Mn at the Σ7 (0001) twist grain boundary in hcp Ru, substituting for Ru, 0.75 solute atoms per nm² by r²SCAN -> nearest-neighbor Mn-Ru distance (shortest) 2.57 Å, QTAIM (Bader) atomic charge of the Mn solute 0.72 e, expansion normal to the boundary relative to the clean boundary 0.00 Å, magnetic moment of the Mn solute 3.40 μB